[r2SCAN+rVV10] orthorhombic BP (Fmm2, No. 42), two-dimensional (2D) nanosheet, number of layers: 5: CBM depth below vacuum = 4.6 eV
[r2SCAN] Rh2O3(II)-type Al₂O₃, neutral Li at an interstitial site, O-rich limit, 40-atom supercell (remark: doubtful: it includes the strain energy of another functional's geometry): E_f = 5.9 eV
[HSE06] HfTiO4 (I-4m2), (100) surface, 5.9 Å film: calculated E_gap = 4.1 eV [measured: HfTiO4 (orthorhombic, Pbcn): optical gap 3.42 eV (film, annealed, indirect allowed transition, XPS Hf:Ti 0.38:0.62, optical absorption)]
[MACE-MPA-0 (machine-learned potential)] tetragonal ordered SrZr₀.₅Ti₀.₅O₃ (P4/mmm, No. 123): volume per atom = 13 Å^3/atom
[PBEsol] cubic Cs₂I₆Sn(111) surface (Fm3̄m, No. 225), 20.9 Å slab: CBM depth below vacuum = 5.4 eV
[PBEsol+D3(BJ)] PbSiC2 (R3m), (11-20) surface, 3.4 Å film: CBM depth below vacuum = 4.3 eV
[r2SCAN] Nb2CN (Pmmn), (001) surface, 6.3 Å film: D(E) averaged from about 0.2 eV below to about 0.2 eV above E_F = 0.470 states/eV per atom
[PBEsol] AlBSb2 (R3m), Hg substituting for Al, 1 in 7: substitution energy E_sub = 0.6 eV
[PET-OMat-S+D3(BJ) (machine-learned potential)] rhombohedral ordered AlP₀.₅As₀.₅ (R3m, No. 160): ΔH_f = -0.5 eV/atom
[PBE] orthorhombic ordered Rb₀.₅Na₀.₅LiO(100) surface (Pmn2₁, No. 31), 6.9 Å slab: E_vac − E_VBM = 2.9 eV
[PBE] AsMo, (001) surface slab, thickness t ≈ 10 Å: D(E) averaged from about 0.2 eV below to about 0.2 eV above E_F = 0.785 states/eV per atom
[AM05] tetragonal NiW (P4/mmm, No. 123) (remark: doubtful: it includes the strain energy of another functional's geometry): ΔH_f = 0.0 eV/atom